Compound	Symmetry	System	Functional	Remark	Isotropic ⁶⁹Ga hyperfine coupling a [MHz]	Axial ⁶⁹Ga hyperfine coupling b (A∥ = a + 2b) [MHz]
β-Ga2O3	-	Fe–Zn defect pair (Fe(Ga)–Zn(Ga)), charge -1, spin 5/2, on the Ga site with 4 O at a mean 1.84 Å and the Ga site with 6 O at a mean 2.00 Å, about C1 symmetry, nucleus: Ga with 6 O at 1.89 to 2.09 Å, 3.02 Å from the atom with the most spin	HSE	the isotropic part lacks core polarization	7.53	0.86
wurtzite GaN	-	W-for-Ga substitution (W(Ga)), charge +2, spin 1/2, about Cs symmetry, nucleus: Ga with 4 N at 1.92 to 2.01 Å, 3.23 Å from the atom with the most spin	DD-PBE0 on HSE06 geometries	the isotropic part lacks core polarization	139	7.05
zinc-blende AsGa	F-43m	B–Ga defect pair (B(Ga)–Ga(As)), charge -1, spin 1/2, about Cs symmetry, nucleus: Ga with 1 Ga at 2.43 Å and 3 As at 2.48 to 2.50 Å, 2.43 Å from the atom with the most spin	r2SCAN on HSE06 geometries	rough, as it's sensitive to the k-mesh; the isotropic part lacks core polarization; in a test radical the isotropic part was over 25% off the all-electron value	-40.7	0.25